Computed values

AlNO8Sc4Si [P2_1/c] by BLYP (remark: doubtful) → harmonic average of the effective mass of holes over crystal directions 3.723 m_e
CdBe4S3Te2 [Imm2] by LAK → harmonic average of the effective mass of holes over crystal directions 0.452 m_e
MgPo (magnesium polonide) [F-43m] by DFT (r2SCAN) → harmonic average of the effective mass of holes over crystal directions 0.299 m_e, Hill-averaged shear modulus G_H 11.45 GPa, polycrystalline Young's modulus (Hill) 30.72 GPa, C11 41.47 GPa, C12 27.60 GPa
Cu3S3TaTe [R3m], uniaxial strain ∥ [1-100]: -2% by DFT (r2SCAN) → harmonic average of the effective mass of holes over crystal directions 0.619 m_e, elastic strain energy 1.747 meV/atom, applied uniaxial stress (σ > 0 for tension) -1.158 GPa
cubic potassium hexachlorostannate(IV) by DFT (LDA) (remark: doubtful) → harmonic average of the effective mass of holes over crystal directions 1.384 m_e
C4Ge3Si [P-6m2] by HLE16 → harmonic average of the effective mass of holes over crystal directions 0.947 m_e
WMo2S6, sheet, +4.5% biaxial strain in its plane by DFT-PBEsol → harmonic average of the effective mass of holes over crystal directions 1.861 m_e, elastic strain energy 58.37 meV/atom, mean in-plane stress (σ_xx + σ_yy)/2 (negative in compression) 6.691 N/m
CdO6SeTi [P-31c] by DFT-PBEsol → harmonic average of the effective mass of holes over crystal directions 1.490 m_e, Hill-averaged shear modulus G_H 50.38 GPa, polycrystalline Young's modulus (Hill) 133.9 GPa, C11 270.7 GPa, C12 150.0 GPa